According to MACE-MPA-0 (machine-learned potential), the tungsten cobalt gallium sulfide W₄CoGaS₈ (F4̄3m) has a longitudinal speed of sound in a polycrystal of 5.566 km/s, a transverse speed of sound in a polycrystal of 2.796 km/s and an elastic Debye temperature of 361.0 K.
According to PBEsol, the manganese cobalt phosphide MnCoP (P6̄2m) has a transverse speed of sound in a polycrystal of 3.984 km/s and an elastic Debye temperature of 596.7 K.
At the r2SCAN+D3(BJ) level, A7 phosphorus (-1% uniaxial strain along [1-100]) shows a density of states within about 0.2 eV of the Fermi level of 0.158 states/eV per atom, a mean Fermi velocity of 6.543 10⁵ m/s, an energy relative to the unstrained cell of 0.811 meV/atom and a uniaxial stress, positive in tension of -1.595 GPa.
According to AM05, Mn₃CoGa₄ intermetallic (P4/mmm) has a density of states within about 0.2 eV of the Fermi level of 0.451 states/eV per atom, a spin polarisation near the Fermi level of -24.18 % and a largest spin moment on one atom of 2.442 μB.
According to r2SCAN, Pt4NiAg (P4/mmm) (spins alternating (100) planes) has a calculated band gap of 0.00 eV.
At the M06-SX level, C8H10P2 (P21/c) (at 1 GPa) shows a calculated band gap of 4.66 eV.
At the r2SCAN level, LiAgCu₄Ga₂S₈ (Amm2) (at 10 GPa) shows a volume of 16.9 Å³/atom.
At the LDA level, Pb₇Bi₂ intermetallic (P3̄1m) (-2.4% biaxial strain in the (0001) plane) shows a calculated band gap of 0.00 eV.
According to M06-SX, indium(III) telluride (I4₁md) has an onset of strong absorption (10 per μm) of 2.792 eV, a reflectance at 589 nm of 25.92 %, a refractive index at 589 nm of 3.074, an extinction coefficient at 589 nm of 0.038, a refractive index at 193 nm of 1.620 and an extinction coefficient at 193 nm of 2.099.
According to MACE-MPA-0 (machine-learned potential), Ta₆CrMo₅ intermetallic (Immm) (remark: without LO-TO splitting) has a top optical phonon of 239 cm-1.
According to LDA, Al2GaP2As (I4mm) has a density of states within about 0.2 eV of the Fermi level of 0.430 states/eV per atom.
At the PBEsol level, TiFe₄Ir intermetallic (F4̄3m) (spins tetrahedral) shows a net moment of 0.00 μB/atom.